r2SCAN predicts that α-scandium(20-23) surface has a surface energy γ of 1.30 J/m2.

r2SCAN+U gives the (1 0 0) face of silver iron vanadium oxide (AgFeV2O7) in #2 a surface energy γ of 0.50 J/m2.

r2SCAN gives the (100) surface of TiNb31N32 in Pm-3m (remark: perhaps lowered by a distortion) a surface energy γ of 1.15 J/m2.

As measured, ZrO2 (tetragonal, P42/nmc) has a mean surface energy of 0.9 J/m² (nanostructure, surface enthalpy, nanocrystalline samples, area from XRD crystallite size, oxide melt solution calorimetry). r2SCAN gives t-zirconia(2 0 1) surface a surface energy γ of 1.34 J/m2.

r2SCAN predicts that the (0 2 1) face of Mn-Fe-Rh compound Mn3Fe9Rh in #1 has a surface energy γ of 2.34 J/m2.

r2SCAN+rVV10 gives B2 HfRu(1 1 0) surface a surface energy γ of 2.85 J/m2.

r2SCAN+U gives the (2-1-12) face of potassium nickel(IV) periodate (KNiIO6) in #149 (NSP calculation) a surface energy γ of 0.70 J/m2.

r2SCAN predicts that the (1 0 3) face of lithium neodymium titanium oxide (LiNdTiO4) in #129 has a surface energy γ of 1.04 J/m2.

PBEsol predicts that chalcopyrite magnesium germanium arsenide(1 1 6) surface has a surface energy γ of 0.68 J/m2.

PBEsol gives the (0 0 1) face of chrome carbide (Cr3C2) in #62 (NSP calculation) a surface energy γ of 2.84 J/m2.

r2SCAN predicts that the (0 0 1) face of sodium magnesium phosphide (NaMgP) in #129 has a surface energy γ of 0.35 J/m2.

r2SCAN+rVV10 gives the (1 0 0) face of zirconium rhodium boride (ZrRh3B) in #221 a surface energy γ of 2.52 J/m2.

r2SCAN predicts that the (0001) face of calcium cadmium oxide (CaCd7O8) in #187 has a surface energy γ of 0.65 J/m2.

r2SCAN+rVV10 predicts that the (110) surface of ZnTiN2 in Pna21 has a surface energy γ of 1.88 J/m2.

r2SCAN gives the (1 1 1) face of Ti-Ta-Mo compound TiTa2Mo in #216 a surface energy γ of 2.63 J/m2.

r2SCAN predicts that the (100) surface of Sr3Nb2O7 in I4/mmm has a surface energy γ of 1.17 J/m2.